Simulation summary

compound	symmetry	functional	result	experiment
LiGaGe2	C2221	HSE06	calculated minimum direct band gap 1.14 eV	-
Ca3LaBi3	R3c, no. 161	HSE06	calculated minimum direct band gap 0.91 eV	-
ZnInGaS4	P63mc, no. 186	HSE06	calculated minimum direct band gap 0.77 eV	-
KLaF4	R-3m	HSE06	calculated minimum direct band gap 8.73 eV	-
TlGeI3	R3m	HSE06	calculated minimum direct band gap 1.44 eV	-
Cs2Zn3TeS3	C2, no. 5	HSE06	calculated minimum direct band gap 3.47 eV	-
RbBeF3	P212121, no. 19	r2SCAN	calculated minimum direct band gap 7.70 eV	-
LuTaO4	P21	r2SCANh	calculated minimum direct band gap 5.13 eV; mass per unit volume 10.43 g cm⁻³; energy above the convex hull of competing phases 60 meV per atom	LuTaO4 (phase not stated): density 9.75 g/cm³
KBiF6	P-31c	HSE06	calculated minimum direct band gap 5.56 eV	-
BiCuOSe	P4/nmm, no. 129	HSE06	calculated minimum direct band gap 1.33 eV	-
LaScSe3	Pnma	PBE	calculated minimum direct band gap 1.27 eV	-
CsPb2F5	P-3m1, no. 164	HSE06	calculated minimum direct band gap 5.08 eV; mass per unit volume 6.34 g cm⁻³	-
CsNa2H3	Immm, no. 71	HSE06	calculated minimum direct band gap 4.37 eV	-
K2AuCrF6	I4/mmm, no. 139	r2SCAN+U	calculated minimum direct band gap 2.53 eV	-
Fe2V3O8	Cmc21, no. 36	r2SCAN+U	calculated minimum direct band gap 0.74 eV	-
LiBiAc2I6	Cm	HSE06	calculated minimum direct band gap 1.12 eV	-
MgBe2BP2O8(PO4)	P1, no. 1	HSE06	calculated minimum direct band gap 7.54 eV; mass per unit volume 2.69 g cm⁻³; energy above the convex hull of competing phases 17 meV per atom	-
PbGaO(BO3)	P21/m, no. 11	HSE06	calculated minimum direct band gap 3.17 eV	-
CaRu2O6	Imm2	r2SCAN+rVV10	calculated minimum direct band gap 0.30 eV	-
Sr2NI	R-3m, no. 166	HSE06	calculated minimum direct band gap 2.84 eV	-
KSnP	P63mc, no. 186	HSEsol	calculated minimum direct band gap 1.55 eV; mass per unit volume 3.64 g cm⁻³; energy above the convex hull of competing phases -60 meV per atom	-
Na2BaCdP2	Pmc21, no. 26	HSE06	calculated minimum direct band gap 0.89 eV	-
Sc3AlO6	R3, no. 146	r2SCANh	calculated minimum direct band gap 6.03 eV; mass per unit volume 3.99 g cm⁻³	-
Ca2ZnP2	Cmc21, no. 36	HSE06	calculated minimum direct band gap 2.01 eV	-